First-principles data

Within TASK, Cs2PdCdBr6 [I4/mmm] is found to have a hole mass (harmonic mean over directions) of 2.647 m_e and a median energy of the optical transitions of 7.851 eV.
CaZnPH [R-3m] was studied in PBEsol, where its hole mass (harmonic mean over directions) equals 0.264 m_e, its shear modulus (Hill average) equals 49.94 GPa, its Young's modulus (Hill average) equals 119.7 GPa, its elastic constant C11 equals 147.8 GPa and its elastic constant C12 equals 39.27 GPa.
Within r²SCAN, KIrS2 [P63/mmc] is found to have a hole mass (harmonic mean over directions) of 0.965 m_e, a shear modulus (Hill average) of 42.30 GPa, a Young's modulus (Hill average) of 107.3 GPa, an elastic constant C11 of 173.4 GPa and an elastic constant C12 of 63.93 GPa.
Within r2SCAN+D3(BJ), GeI3F [Pnma] (P = 4.5 GPa) is found to have a hole mass (harmonic mean over directions) of 0.764 m_e.
Within r²SCAN, 1T-HfS2 (+2% [0001] uniaxial strain) is found to have a hole mass (harmonic mean over directions) of 0.357 m_e.
Within GLLB-SC, C16H24B2P2 [P-1] (P = 2 GPa) is found to have a hole mass (harmonic mean over directions) of 1.763 m_e.
HfRuBr6 [P-31m] was studied in r2SCAN+rVV10 (remark: doubtful), where its hole mass (harmonic mean over directions) equals 6.583 m_e.
CuGaSi2O6 [R3] (P = 5 GPa) was studied in TASK (remark: doubtful), where its hole mass (harmonic mean over directions) equals 4.840 m_e.
Within GLLB-SC, Sr2AsBr [R-3m] (fixed Sr2AsCl cell) is found to have a hole mass (harmonic mean over directions) of 0.788 m_e.
Mg2BeCd3Te6 [P3m1] (biaxial ε∥ = -1%, (0001) plane) was studied in PBEsol, where its hole mass (harmonic mean over directions) equals 0.273 m_e, its energy relative to the unstrained cell equals 1.504 meV/atom and its mean in-plane stress, positive in tension equals -0.697 GPa.
Within mBJ, Ag2HfSeO6 [Fm-3m] (fixed Ag2HfTeO6 cell) (remark: doubtful) is found to have a hole mass (harmonic mean over directions) of 2.876 m_e.
Within PBEsol, LiIn5S4Se4 [P-42m] (+1% [110] uniaxial strain) (remark: doubtful) is found to have a hole mass (harmonic mean over directions) of 0.382 m_e.
CO2-III [Cmce] was studied in r2SCAN+D3(BJ), where its hole mass (harmonic mean over directions) equals 2.819 m_e.
ZnGeS3 [R-3] was studied in revTPSS, where its hole mass (harmonic mean over directions) equals 0.461 m_e.
Within BLYP, La4AlSiNO8 [P21/c] (remark: doubtful) is found to have a hole mass (harmonic mean over directions) of 3.238 m_e.
HgInTeI [P3m1] (+1.6% biaxial strain in (0001), no Poisson relaxation) was studied in rVV10, where its hole mass (harmonic mean over directions) equals 0.259 m_e, its energy relative to the unstrained cell equals 3.246 meV/atom and its mean in-plane stress, positive in tension equals 0.814 GPa.
BeCdHgS3 [P3m1] was studied in PBEsol, where its hole mass (harmonic mean over directions) equals 0.321 m_e, its shear modulus (Hill average) equals 19.77 GPa, its Young's modulus (Hill average) equals 53.90 GPa, its elastic constant C11 equals 82.52 GPa and its elastic constant C12 equals 48.68 GPa.
Within LDA, C12H24N2S2 [P-1] (P = 3 GPa) is found to have a hole mass (harmonic mean over directions) of 5.321 m_e.
Within rVV10, C6H8N2O2 [P21/c] (P = 4 GPa) is found to have a hole mass (harmonic mean over directions) of 2.101 m_e.
Within PBEsol, CaPb2O5 [C2/c] (remark: doubtful) is found to have a hole mass (harmonic mean over directions) of 2.138 m_e.
Within r²SCAN, Mg2Cd8S6TeSe3 [Pm] (at 2 GPa) is found to have a hole mass (harmonic mean over directions) of 0.528 m_e.
Li6PO5Cl [F-43m] was studied in rSCAN (remark: doubtful), where its hole mass (harmonic mean over directions) equals 3.357 m_e.
Within PBEsol, Tl2NbO3F [I4mm] (under uniaxial strain of -1.5% in the [100] direction, other dimensions fixed) (remark: doubtful) is found to have a hole mass (harmonic mean over directions) of 0.829 m_e.
Within r²SCAN, ordered Cs0.5Rb0.5HCl2 [I422] (P = 1 GPa) (remark: doubtful) is found to have a hole mass (harmonic mean over directions) of 1.383 m_e.
Within LMBJ, ordered AuIn0.5Ga0.5S2 [I-42m] is found to have a hole mass (harmonic mean over directions) of 0.306 m_e.
Within HLE16, Li2BaSiO4 [I-42m] (remark: doubtful) is found to have a hole mass (harmonic mean over directions) of 1.611 m_e.
Mg2ZnSnO4 [C2/m] was studied in r²SCAN, where its hole mass (harmonic mean over directions) equals 1.097 m_e and its median energy of the optical transitions equals 4.836 eV.
Within r²SCAN, ZrTi2GeO8 [Cm] (P = 5 GPa) (remark: doubtful) is found to have a hole mass (harmonic mean over directions) of 4.566 m_e.
Within r²SCAN, CdPtF6 [P-31c] (remark: doubtful) is found to have a hole mass (harmonic mean over directions) of 6.182 m_e.
Within LDA, ZnIn4P4Se [R3m] (biaxial ε∥ = +1.6%, (0001) plane) is found to have a hole mass (harmonic mean over directions) of 0.109 m_e.
C4H10Se [P21] (P = 3 GPa) was studied in optB88-vdW, where its hole mass (harmonic mean over directions) equals 4.053 m_e.
Sc2VAsO8 [I-4] was studied in PBEsol (remark: doubtful), where its hole mass (harmonic mean over directions) equals 2.369 m_e.